Simulation summary

With r²SCAN, we obtain for Pd$_5$InP in P4/mmm a field gradient Vzz (In) of 0.38 ×10²¹ V/m², a field gradient's asymmetry (In) of 0.00, a quadrupole coupling size (In) of 7.13 MHz and a highest NQR line (In) of 1.19 MHz.

With r2SCAN+rVV10, we obtain for Ba6AuO2 in C2/c a field gradient Vzz (O) of -0.57 ×10²¹ V/m², a field gradient's asymmetry (O) of 0.59, a quadrupole coupling size (O) of 0.351 MHz and a highest NQR line (O) of 0.099 MHz.

Calculations on Sr(VO)2(AsO4)2 in P212121 with r2SCAN+U yield a field gradient Vzz (Sr) of 10.3 ×10²¹ V/m², a field gradient's asymmetry (Sr) of 0.25, a quadrupole coupling size (Sr) of 75.9 MHz and a highest NQR line (Sr) of 12.6 MHz.

Calculations on Pd$_6$Pt$_2$Ge in P$\bar{1}$ with r²SCAN yield a field gradient Vzz (Ge) of 4.56 ×10²¹ V/m², a field gradient's asymmetry (Ge) of 0.21, a quadrupole coupling size (Ge) of 21.6 MHz and a highest NQR line (Ge) of 3.59 MHz.